Calculated properties

Compound	Case	Functional	Remark	Result
β-Si₃N₄	complex formed by a substitutional Hf impurity at the Si site and a vacant N site, charge -3, on the N site with 3 Si at 1.73 to 1.74 Å, atom: N with 2 Si at 1.65 to 1.67 Å and 1 Hf at 2.05 Å, 2.1 Å from the defect	PBEsol ΔSCF on r²SCAN geometries	such values missed their lab check	ΔEB(N 1s) relative to the same site in the perfect lattice -2.66 eV; N 1s core-level binding energy shift relative to the average over N sites in the perfect crystal -2.94 eV
AlN	complex formed by a substitutional Ge impurity at the Al site and a substitutional Zn impurity at the Al site, charge 0, atom: N with 1 Ge at 1.83 Å, 2 Al at 1.88 to 1.89 Å and 1 Zn at 2.06 Å, 1.8 Å from the defect	HSE06 ΔSCF on r²SCAN geometries	such values missed their lab check	ΔEB(N 1s) relative to the perfect crystal 0.27 eV